Q: What does DD-RSH-CAM with spin-orbit coupling give for rock-salt CsF (structure relaxed at the r²SCAN level)?
A: The computed direct band gap is 10.98 eV.